Computed values

We ran DFT (r2SCAN) on ScNiIn [P-62m] and found that its mean Bader basin volume (Sc) is 11.6 Å³, its mean Bader basin volume (Ni) is 19.2 Å³ and its mean Bader basin volume (In) is 22.2 Å³.